First-principles data

DFT (PBE) gives monoclinic YSc$_{2}$N$_{3}$ (space group C2/m) (biaxial ε$_{∥}$ = +0.5%, (001) plane) (remark: doubtful: the gap is so narrow that the bands may be crossed or inverted) a theoretical VBM–CBM gap of 0.05 eV.

RPBE gives monoclinic Ga$_{4}$Al$_{2}$P$_{5}$As (space group Cm) a theoretical VBM–CBM gap of 1.26 eV.

DFT-LDA predicts that B1 KBr has a theoretical VBM–CBM gap of 4.35 eV. In experiments on it, the band gap is 7.5 eV.

HSE06 hybrid DFT predicts that orthorhombic Pb$_{2}$SnTiO$_{6}$ (space group Pmm2) has a theoretical VBM–CBM gap of 3.09 eV.

DFT (PBE) gives AgAl (space group R-3m) (started as R-3m) a theoretical VBM–CBM gap of 0.00 eV.

DFT-LDA gives trigonal PtSn$_{2}$ (space group P31m) a theoretical VBM–CBM gap of 0.00 eV.

r2SCAN+D3(BJ) gives monoclinic TiSn$_{3}$Se$_{8}$ (space group P2/m) (remark: doubtful: the gap is so narrow that the bands may be crossed or inverted) a theoretical VBM–CBM gap of 0.08 eV.

r2SCAN meta-GGA gives orthorhombic KBiHf$_{2}$O$_{6}$ (space group Amm2) a theoretical VBM–CBM gap of 4.07 eV.

DFT-LDA gives hexagonal W$_{3}$MoSe$_{8}$ (space group P-6m2) (at 8 GPa) a theoretical VBM–CBM gap of 0.44 eV.

DFT (PBEsol) predicts that rhombohedral Li$_{2}$SeP (space group R-3m) (lattice fixed to that of Ag$_{2}$SeP) has a theoretical VBM–CBM gap of 0.00 eV.

revPBE+D3(BJ) predicts that monoclinic GeSn$_{5}$N$_{8}$ (space group Pm) (biaxial ε$_{∥}$ = +1%, (001) plane) (remark: doubtful: the gap is so narrow that the bands may be crossed or inverted) has a theoretical VBM–CBM gap of 0.13 eV.

DFT-LDA predicts that trigonal Al$_{4}$Se$_{3}$S (space group P3m1) has a theoretical VBM–CBM gap of 1.10 eV.

HSE06@PBE gives orthorhombic InB$_{5}$N$_{6}$ (space group Amm2) a theoretical VBM–CBM gap of 2.01 eV.

DFT (PBE) gives Os2N3F3 (space group C2) a theoretical VBM–CBM gap of 0.00 eV.

TPSS predicts that ScAlO3 (space group R3m) has a theoretical VBM–CBM gap of 2.70 eV.

DFT (PBE) gives orthorhombic Ta$_{2}$CN (space group Imm2) (Imm2-ordered, unlike-pair fraction 75%) a theoretical VBM–CBM gap of 0.00 eV.